With PBEsol, we obtain for Bi substituting for Sn (site 2 of 4) in Sn4SiGe5 in Cm (1 in 12) a mean density of states in a window of roughly ±0.4 eV centred on E_F of 0.181 states/eV per atom.
Calculations on a neutral vacant scandium site in Sc2WBiO8 in Cmmm, No. 65 (24-site supercell, all Δμ = 0 relative to the elemental phases) with r2SCAN+SOC yield a formation energy E_f of 13.16 eV.
With HSE06, we obtain for a (10-11) slab of AlB2-type chromium diboride (3.9 Å thin film) a mean density of states in a window of roughly ±0.2 eV centred on E_F of 0.186 states/eV per atom, a degree of spin polarisation around E_F of 19.42 % and a largest atomic spin magnetic moment of 1.984 μ_B.
With vdW-DF-cx, we obtain for a (11-20) slab of ordered In0.25Al0.75P0.5As0.5 in R3m, No. 160 (10.0 Å thin film) (remark: doubtful: it includes the strain energy of another functional's geometry) a γ_surf of 0.90 J/m².
Calculations on a (110) slab of CoPtZn2 in Fm-3m, No. 225 (10.4 Å thin film) with HSE03 yield a net magnetic moment μ of 0.43 μB/atom.
Calculations on a sheet of Mg2Al2S2Se3 in P-3m1, No. 164 (number of layers: 1) with HSE06+D3 yield a calculated smallest valence-to-conduction band gap at the same k-point of 2.578 eV.
Calculations on a (100) film of Ir4Al (approximately 9 Å thick, {310} in cubic notation, with cobalt replacing the outermost iridium) with HSE12s yield a net magnetic moment μ of 0.37 μB/atom.
With PET-OMat-S (machine-learned potential), we obtain for ordered In0.5Ga0.5P0.25Sb0.75 in P3m1, No. 156 a bulk elastic modulus of 43 GPa.
Calculations on HfRuNiSi2 in I-4m2, No. 119 with r²SCAN yield a lattice constant a of 3.801 Å and a unit-cell edge length c of 9.869 Å.
Calculations on a (001) slab of Sc4FeTe in C2/c, No. 15 (10.1 Å thin film) with optPBE-vdW (remark: doubtful: it includes the strain energy of another functional's geometry) yield a γ_surf of 1.31 J/m².
With r²SCAN, we obtain for a neutral zirconium-on-lanthanum antisite defect in LaZrGe in P4/nmm, No. 129 (24-atom simulation cell) (remark: doubtful: the result may have an error that comes from the set-up or the analysis) an average outward movement of the atoms coordinating the defect site of -0.054 Å.
With PBEsol, we obtain for a (110) slab of ordered Mg0.5Zn0.5Te in I-42d, No. 122 (15.5 Å thin film) an ionisation energy of 5.49 eV.
Calculations on Ca6PdBi2 in P-62m, No. 189 with optB88-vdW (remark: doubtful: it includes the strain energy of another functional's geometry) yield an E_form of -0.72 eV per atom.
With rVV10, we obtain for ordered ZrFe4Si1.5Ge0.5 in Amm2, No. 38 (remark: doubtful: it includes the strain energy of another functional's geometry) an E_form of -0.37 eV per atom.
With MS1, we obtain for ordered NbPdSi0.5Ge0.5 in Pmn2_1, No. 31 a mean density of states in a window of roughly ±0.4 eV centred on E_F of 0.548 states/eV per atom.
Calculations on Be6Nb8V in P4/mbm, No. 127 (middle one of the dopant pairs) with r²SCAN yield a mean density of states in a window of roughly ±0.4 eV centred on E_F of 0.940 states/eV per atom and an energy of the pair relative to the two isolated defects of 0.003 eV.